With r2SCAN ΔSCF on HSE06 geometries, we obtain for a Si atom (bonded to 1 O at 1.67 Å and 3 Si at 2.32 to 2.35 Å; 4.1 Å from the defect's centre; 1.0 Å into the Si from the interface) at a Si vacancy (charge 0; 1.0 Å into the Si from the interface) in a stack of SiO2 on Si(110) (remark: atoms' shifts narrowly missed their lab check; one small model of the interface; atoms move off their sites; the frozen core made Si's shifts 12% too large in test molecules; not converged with the cell's size) a core-level Si 2p binding-energy shift (relative to the mean line inside the Si without the defect) of 0.66 eV.
Calculations on a Si atom (bonded to 4 O at 1.60 to 1.67 Å; 4.2 Å from the defect's centre; 1.1 Å into the amorphous SiO2 from the interface) at an O vacancy with added N (charge +4; spin moment 1 μB; 0.4 Å into the amorphous SiO2 from the interface) in a stack of amorphous SiO2 on amorphous InGaZnO4 with r2SCAN ΔSCF on HSE06 geometries (remark: atoms' shifts narrowly missed their lab check; one small model of the interface; the mean of any spin-split line; includes a wider rearrangement of the stack; atoms move off their sites; the passivant doesn't stay bonded at the defect; the frozen core made Si's shifts 12% too large in test molecules) yield a core-level Si 2p binding-energy shift (relative to the mean line inside the amorphous SiO2 without the defect) of 1.12 eV.
With HSE06 ΔSCF on r2SCAN geometries, we obtain for C on O's site next to Si on Al's site in α-Al2O3 (R-3c) (charge -1, atom: Si with 1 C at 1.72 Å and 5 O at 1.80 to 2.06 Å, part of the defect) (remark: such values missed their lab check; the frozen core may make Si's shifts 10 to 20% too large) a core-level Si 2p binding-energy shift (relative to Si on Al's site at charge +1) of -2.39 eV.
With HSE06 ΔSCF, we obtain for a Si atom (bonded to 3 O at 1.58 to 1.79 Å and 1 C at 1.94 Å; bonded to the added C; 2.5 Å into the amorphous SiO2 from the interface at the C face (000-1) of 4H-SiC) at interstitial C (charge +2; 1.0 Å into the amorphous SiO2 from the interface at the C face (000-1) of 4H-SiC) in a stack of SiO₂ on the {0001} faces of 4H-SiC (structural model 3) (remark: atoms' shifts narrowly missed their lab check; one small model of the interface; atoms move off their sites; a lower structure may be missing; the frozen core made Si's shifts 12% too large in test molecules) a core-level Si 2p binding-energy shift (relative to the same atom without the defect) of 2.20 eV.
Calculations on N on O's site next to N on O's site in Si2N2O (Cmc21) (charge 0, atom: Si with 4 N at 1.70 to 1.74 Å, 1.7 Å from the defect) with PBEsol ΔSCF on r2SCAN geometries (remark: such values missed their lab check; the frozen core may make Si's shifts 10 to 20% too large) yield a core-level Si 2p binding-energy shift (relative to the perfect crystal) of -0.41 eV.
With PBEsol ΔSCF on r2SCAN geometries, we obtain for a H interstitial defect (Hᵢ) in diamond cubic Si (charge -1, atom: Si with 1 H at 1.68 Å and 4 Si at 2.34 to 2.53 Å, 1.7 Å from the defect) (remark: such values missed their lab check; one k-point can split like atoms by about 0.3 eV; the frozen core may make Si's shifts 10 to 20% too large) a core-level Si 2p binding-energy shift (relative to the perfect crystal) of -0.41 eV.
With PBEsol ΔSCF on r2SCAN geometries, we obtain for a C–H defect pair (Cᵢ–Hᵢ) in 4H-SiC (#186) (4H polytype, charge -1, on the C site with 4 Si at 1.88 to 1.90 Å, atom: Si with 5 C at 1.84 to 1.94 Å, 1.8 Å from the defect) (remark: such values missed their lab check; the frozen core may make Si's shifts 10 to 20% too large) a core-level Si 2p binding-energy shift (relative to the same site in the perfect crystal) of -0.63 eV and a core-level Si 2p binding-energy shift (relative to the mean over Si's sites in the perfect crystal) of -0.65 eV.
Calculations on a Si atom (bonded to 1 H at 1.59 Å, 2 Si at 2.33 to 2.34 Å and 1 Ge at 2.37 Å; bonded to the added H; 8.8 Å into the Si0.75Ge0.25 from the interface) at interstitial H (charge +1; 7.8 Å into the Si0.75Ge0.25 from the interface) in a stack of SiO₂ on the (110) surface of Si₀.₇₅Ge₀.₂₅ constrained in plane to the silicon lattice with HSE06 ΔSCF (remark: atoms' shifts narrowly missed their lab check; one small model of the interface; the frozen core made Si's shifts 12% too large in test molecules) yield a core-level Si 2p binding-energy shift (relative to the same atom without the defect) of 1.08 eV.